DFT results

compound & case & theory & remark & result \\
\hline
interstitial hydrogen in the asymmetric Σ75 52.2° grain boundary (3 $\bar{4}$ 0)/(2 $\bar{1}$1 10) of body-centred cubic molybdenum & 210 sites prescreened with a machine-learned potential, this one at rank 3 from the most stable, 0.67 solute atoms per square nanometre & PBEsol + Landauer transport & the same calculation in r2SCAN missed its lab check on pure metals' clean boundaries & specific resistance added to the clean boundary's 0.006 fΩ m²; specific resistance 0.912 fΩ m²; mean electron reflection probability (incident from the (3 -4 0) grain) 52.9 %; mean electron reflection probability (incident from the (2 -11 10) grain) 52.2 %; Landauer conductance per area 0.5766 ×10¹⁵ S/m² \\
H at the Σ7 (321)[-111] symmetric tilt grain boundary in fcc Cu & interstitial, 4.18 solute atoms per nm² & LAK + Landauer transport & the same calculation in r2SCAN missed its lab check on pure metals' clean boundaries; may not be converged & specific resistance added to the clean boundary's 0.116 fΩ m²; specific resistance 0.278 fΩ m²; mean electron reflection probability 24.1 %; Landauer conductance per area 0.8681 ×10¹⁵ S/m² \\